First-principles data

RbTlTaSBr5 in Imm2
functional: vdW-DF3-opt2
remark: doubtful: it includes the strain energy of another functional's geometry
alloy formation enthalpy from the I4mm parent compounds Tl2TaSBr5 and Rb2TaSBr5: 0.767 meV/atom